Q: What does LDA give for GaZn₂Sc (#123) (remark: doubtful: it includes the strain energy of another functional's geometry)?
A: The ΔEf is -0.41 eV atom⁻¹.

Task: estimate the PET-OMat-S (machine-learned potential) result for the (110) surface of Sc2HfIn (P4/mmm) (9.2 Å film).
Answer: surface energy 1.10 J/m^2

Task: estimate the r²SCAN result for a neutral N interstitial defect in Sc₆SbAs₃S₂ (#2) (36-atom supercell).
Answer: N(E) within ~0.4 eV of EF 0.303 states/eV per atom

Task: estimate the r²SCAN result for a neutral As-on-Ga antisite (site 3 of 4) in Al₂Ga₂N₃As (#8) (32-atom supercell) (remark: doubtful: the result may have an error that comes from the set-up or the analysis).
Answer: average outward relaxation of the first-neighbor shell around the defect 0.197 Å